Simulation summary

Calculations on Mo (molybdenum) (space group Im-3m, No. 229) (under a constant hydrostatic tension of 2 GPa, in tension along [100], other stresses relaxed, stress and strain counted from the hydrostatic state) with r²SCAN yield a transverse strain (perpendicular to the load and to [010], at 1% tensile strain) of -0.2 %, a transverse strain (perpendicular to the load and to [010], at 2.5% tensile strain) of -0.6 %, a transverse strain (perpendicular to the load and to [010], at 5% tensile strain) of -1.1 %, a transverse strain (perpendicular to the load and to [010], at 7.5% tensile strain) of -1.7 %, a transverse strain (perpendicular to the load and to [010], at 10% tensile strain) of -2.4 % and a transverse strain (perpendicular to the load and to [010], at 12.5% tensile strain) of -3.1 %. With B2GP-PLYP-D3(BJ)//ωB97X-D3(BJ), we obtain for the gas-phase dissociative ionization e⁻ + WOCl4(OH2) → WOCl4⁺ + H2O + 2 e⁻ (remark: not checked against measurements) a thermochemical threshold energy at 0 K of 10.94 eV. With ωB97M-V//r²SCAN+rVV10, we obtain for the reaction SiH2Cl2(g) → SiH2Cl* + Cl* (dissociative adsorption) at two neighbouring atoms of a step's edge (bare C and bare C) on otherwise H-covered 4H-SiC(0001) with bilayer steps (2.62 nm² cell) (remark: not checked against measurements) an adsorption energy before reaction (negative if bound) of -0.42 eV and a reaction energy (from the separated reactants to the product) of -2.15 eV. Calculations on perovskite SrSnO3 ((001) film at +2% biaxial strain, space group Pnma, pseudocubic axes a ≤ b) with r²SCAN+rVV10 (remark: this method missed its lab check; r2SCAN+rVV10 missed a lab check of how strain shifts anatase's soft mode) yield a soft-mode frequency along a of 139 cm-1, a soft-mode frequency along b of 139 cm-1, a soft-mode frequency along c of 138 cm-1, a soft-mode share of the ionic permittivity along a of 0.22, a soft-mode share of the ionic permittivity along b of 0.22 and a soft-mode share of the ionic permittivity along c of 0.39.